Simulation summary

| Crystal | Symmetry | System | Method | Near-Fermi-level density of states (DOS, window half-width ≈ 0.4 eV) [states/eV per atom] |
|---|---|---|---|---|
| rhombohedral Pt$_{3}$Ag$_{3}$Te$_{8}$ | R-3m, No. 166 | I$_{Te}$ center (next to 1 Ag and 3 Pt), 1 in 16 | r2SCAN-L | 0.571 |